{"compound": "Mg₂AsBr", "space_group": "R-3m", "method": "DFT (PBE)", "mean atomic volume [Å3/atom]": 23.3}
{"compound": "AlScGaInO₆", "space_group": "Cm", "method": "SevenNet-0 (machine-learned potential)", "mean atomic volume [Å3/atom]": 12.2}
{"compound": "ordered Mg₂Sn₀.₅Si₀.₅O₄", "space_group": "F-43m", "method": "PBE+D3(BJ)", "mean atomic volume [Å3/atom]": 10.5}
{"compound": "ordered Mg₀.₅Zn₀.₅Se", "space_group": "P4/mmm", "method": "DFT (PBEsol)", "mean atomic volume [Å3/atom]": 19.3}